First-principles data

1. Mg₅STe₄ (Imm2, no. 44): DFT (r2SCAN) atomic volume 31.2 Å³/atom
2. BeZnGe2N4 (I-4): hybrid DFT (HSE06) atomic volume 10.2 Å³/atom